Simulation summary

When Ca₂La₄Mn₂ON (space group I4/mmm) is calculated with DFT (r2SCAN), the cell volume per atom is 26 A^3/atom.